DFT-PBEsol predicts that HfZrTi2O8 (Amm2, orthorhombic) has a ρ of 6.615 g/cc, a mean nearest-neighbour distance of 1.980 Å, a unit cell dimension a of 3.476 Å, a unit cell dimension b of 6.947 Å, a length of lattice vector c of 10.26 Å and an average distance between Zr and its 4 nearest neighbours of 2.016 Å.
DFT-PBEsol gives the point defect Zr_Hf (next to 6 N) in Hf3CN2 (P-3m1, trigonal) (under +0.8% of biaxial strain in the (0001) plane ({111} on the underlying cubic axes), 8.33% Zr) a DOS within ~0.4 eV of E_F of 0.275 states/eV per atom.
r²SCAN+rVV10 gives Au substituting for Ru in RuAl2 (I4/mmm) (1 in 9) (remark: doubtful: the moment doesn't fit the electron count, so bands are partly filled on this k-mesh) a M_tot per cell of 0.787 Bohr magnetons and a largest local magnetic moment (spin contribution) of 0.170 Bohr magnetons.
DFT (LDA) predicts that Mo2S3Te (P1, triclinic) has a theoretical largest spacing between adjacent energy levels near the Fermi level of 0.600 eV and a theoretical gap between the highest occupied and lowest unoccupied levels of 0.600 eV.